HSE gives substitutional Ti on the Al site neighboring substitutional Zr on the Al site (Ti_Al–Zr_Al) in 2H-aluminum nitride (charge 0, spin 1, about Cs symmetry, nucleus: Al with 4 N at 1.88 to 1.91 Å, 3.02 Å from the atom with the most spin, mean of 2 alike) (remark: the ground state is unsure; the isotropic part lacks core polarization) a smallest-magnitude principal component of A(²⁷Al) of 4.62 MHz, an intermediate-magnitude principal component of A(²⁷Al) of 4.69 MHz and a largest-magnitude principal value of the ²⁷Al hyperfine tensor of 6.23 MHz.

HSE gives substitutional Mg on the Al site neighboring an Al vacancy defect (Mg_Al–Vac_Al) in theta-aluminum oxide (charge -1, spin 3/2, on the Al site with 4 O at a mean 1.77 Å and the Al site with 6 O at a mean 1.93 Å, about Cs symmetry, nucleus: Al with 6 O at 1.85 to 1.95 Å, part of the defect, 3.6 Å from the atom with the most spin) (remark: the ground state is unsure; the isotropic part lacks core polarization) a smallest-magnitude principal component of A(²⁷Al) of -3.16 MHz, an intermediate-magnitude principal component of A(²⁷Al) of -3.54 MHz and a largest-magnitude principal value of the ²⁷Al hyperfine tensor of -4.13 MHz.